DFT results

r2SCAN+rVV10 run on free-standing HfO2 slab (parent phase: tetragonal P42/nmc, orientation: (100), cation layers: 7), indices based on a 3.6 × 3.6 × 5.2 Å unit cell, bare surfaces (remark: this method missed its lab check) finished: surface relaxation of the metal-layer spacing d_1,2 compared with the bulk crystal (first layer outermost, mean of both surfaces) = -29.6 %, surface relaxation of the metal-layer spacing d_2,3 compared with the bulk crystal (first layer outermost, mean of both surfaces) = 24.4 %, surface relaxation of the metal-layer spacing d_3,4 compared with the bulk crystal (first layer outermost, mean of both surfaces) = -6.1 %
ωB97M(2)//PBE0-D3(BJ) run on gas-phase reaction PH2(NHtBu) → PH + tBuNH2 (remark: not checked against measurements; the products need a change of spin) finished: single-step enthalpy barrier at 298 K = 228.6 kJ mol⁻¹
HSE06 hybrid DFT run on V_O near the m-ZrO2(001)/a-SiO2 interface, within a-SiO2, 4.9 Å beyond interface 1, first shell of 2 Si (remark: one site in one model; this method missed its lab check) finished: Fermi contact coupling of 29Si at the atom carrying the most spin, charge state +1 = -336.9 MHz
ωB97X-D3(BJ) run on reactant complex of the gas-phase reaction Hf(N(CH3)2)3Cp + HOSiH2OSiH2OH → Hf(OSiH2OSiH2OH)(N(CH3)2)2Cp + HN(CH3)2, singlet; second reactant: a molecular model of a pair of neighbouring silanols; surface modeled: silica finished: interatomic distance R(Hf-N) for the bond cleaved during the reaction = 2.07 Å, Hf-N Mayer bond order (bond broken by the reaction) = 0.90, interatomic distance R(H-O) for the bond cleaved during the reaction = 0.99 Å, H-O Mayer bond order (bond broken by the reaction) = 0.82, r(Hf–O) for the bond made in the reaction = 3.52 Å, MBO(Hf–O) for the bond formed during the reaction = 0.10
transition-state theory on r2SCAN+rVV10 run on β-Si3N4(0001) with 6.0 NH2 and 6.0 NH per nm², reaction N-W(NtBu)2(NMe2)* + NH3 → N-W(NtBu)2(NH2)* + HNMe2 (co-reactant's ligand exchange; following N-H* + W(NtBu)2(NMe2)2 → N-W(NtBu)2(NMe2)* + HNMe2; the grafted W is bonded to one NH of the surface), 1.50 nm² cell (remark: this method missed its lab check on barriers) finished: base-10 logarithm of the per-site rate (s⁻¹, per free site) of barrier crossing from the gas at 1 Torr and 100 °C = -8.0, base-10 logarithm of the per-site rate (s⁻¹, per free site) of barrier crossing from the gas at 1 Torr and 200 °C = -6.1, base-10 logarithm of the per-site rate (s⁻¹, per free site) of barrier crossing from the gas at 1 Torr and 300 °C = -4.8, base-10 logarithm of the per-site rate (s⁻¹, per free site) of barrier crossing from the gas at 1 Torr and 400 °C = -3.9, log10 of the rate constant in s⁻¹ from the adsorbed state at 100 °C = -0.1, log10 of the rate constant in s⁻¹ from the adsorbed state at 200 °C = 2.6
ωB97M-V//r2SCAN+rVV10 run on H-terminated Si(001)-(2×1) with one monolayer of Ge on top, bare only at the reaction site, reaction C(CH3)3* → H* + CH2C(CH3)2(g) (β-hydride elimination; the group's β H atom goes to the Ge atom that bore the alkyl) at the two atoms of one dimer (Ge-C(CH3)3 and Ge-H), lateral cell area of 2.36 nm² (remark: not checked against measurements) finished: reaction energy to the separated products = 1.34 eV
DD-PBE0 run on chlorine incorporated in place of oxygen in an amorphous In-Ga-O network (In-to-Ga ratio of 2 to 1), oxygen position formerly bound to four indium atoms at 2.08, 2.14, 2.15 and 2.40 Å, Fermi level at the bottom of the conduction band, relative to half a molecule each of Cl2 and O2 (remark: a learned potential made the glass; not checked against measurements; one site in one model) finished: E_f (q = +1) = 2.58 eV
HSE06 hybrid DFT run on HfZrO4 (Pc), F on O's site next to interstitial H, polar orthorhombic phase, Hf and Zr in alternate (001) planes, charge -1, spin 1/2, on the O site with 1 Hf and 2 Zr at a mean 2.11 Å, about C1 symmetry, nucleus: F with 2 Hf at 2.08 to 2.68 Å, 1 H at 2.10 Å, 2 Zr at 2.15 to 2.50 Å and 1 O at 2.38 Å, part of the defect, 2.15 Å from the atom with the most spin (remark: this charge is never the stable one) finished: spin density integrated over the atom's Voronoi cell = 0.042 electrons, Np↑ − Np↓ in the atom's PAW sphere = 0.006 electrons
DD-PBE0 on HSE06 geometries run on silicon-I, Ge-vacancy pair (GeSi–VSi), charge +1, spin 1/2, about Cs symmetry, nucleus: Si with 4 Si at 2.36 Å, 5.92 Å from the atom with the most spin (remark: sensitive to the k-mesh; the isotropic part lacks core polarization) finished: Si-29 contact hyperfine constant = -11.4 MHz, anisotropic ²⁹Si hyperfine constant b (A∥ = a + 2b) = -2.08 MHz
ωB97X-D3(BJ) run on gaseous GeEtCl2⁺, singlet, cation of: dichloro(ethyl)germanium finished: zero-point energy = 1.876 eV
B2GP-PLYP-D3(BJ)//ωB97X-D3(BJ) run on gas-phase dissociative ionization e⁻ + HfCl(NMe2)2 → Hf(NMe2)2⁺ + Cl + 2 e⁻ (remark: not checked against measurements) finished: reaction threshold energy from thermochemistry at 0 K = 10.93 eV
DLPNO-CCSD(T)/CBS//B3LYP-D4 plus ωB97M-V/SMD solvation run on the aqueous reaction CH3C(O)OOH + SiH2F2 → CH3COOH + SiHF2(OH), undissociated molecules at 1 mol/L in pure water, no explicit solvent (remark: checked against only a few measurements) finished: ΔG at 25 °C = -466.4 kJ mol⁻¹